## RbIn3S5 in P2/m, (001) surface plane, half a plane of Rb termination above S, from the bulk band edges
DFT-HSE06 results
valence band maximum below the vacuum level: 5.67 eV

## Ba2GeTe2Se2 in P21/m, (10-4) surface plane, Ba0.5Te0.5 (out of Ba2GeTe2Se2) termination above half a plane of Ba2GeTe2Se2, Ba1.5GeTe1.5Se2 (out of Ba2GeTe2Se2) and Ba2GeTe2Se2, from the bulk band edges
r²SCAN+rVV10 results
valence band maximum below the vacuum level: 3.55 eV

## BaGa2B2O7 in Cmcm, (100) surface plane, half a plane of BaO termination above B, from the bulk band edges
DFT-r2SCAN results
valence band maximum below the vacuum level: 6.05 eV

## Na(CH4ON2)Cl·H2O in C2, (20-1) surface plane, H termination above O, H and H, from the bulk band edges
DFT-HSE06 results
valence band maximum below the vacuum level: 7.94 eV

## CoGa2F9 in C2/m, (100) surface plane, half a plane of F termination above Ga, from the bulk band edges
DFT-HSE06 results
valence band maximum below the vacuum level: 11.69 eV

## CaMg2N2 in P-3m1, (0001) surface, ending in Mg over N, from the bulk band edges
DFT-HSE06 results
valence band maximum below the vacuum level: 3.43 eV

## CaCrF6 in R-3, (01-12) surface plane, F termination above 2 F, from the bulk band edges
r²SCAN+U results
valence band maximum below the vacuum level: 8.55 eV

## Al4TiO8 in C2/m, (001) surface plane, O termination above Al, from the bulk band edges
DFT-r2SCAN results
valence band maximum below the vacuum level: 8.69 eV